Calculated properties

glassy InGaZnO₄, O atom (bonded to 1 In, 1 Ga and 1 Zn; 2.89 Å from the defect) at interstitial H (charge +1; as a hydroxyl; nearest metals Ga at 2.3 Å, Ga at 2.4 Å, Zn at 2.6 Å, Zn at 2.6 Å and Ga at 2.9 Å) by r2SCAN meta-GGA (remark: not checked against measurements; a learned potential made the glass; without the cell's charged background, about 0.2 eV higher per unit of positive charge; with the core hole its sign may differ) -> initial-state O 1s binding-energy shift (relative to its element's mean in the defect-free film) -0.08 eV, initial-state O 1s binding-energy shift (relative to the same atom without the defect) 0.07 eV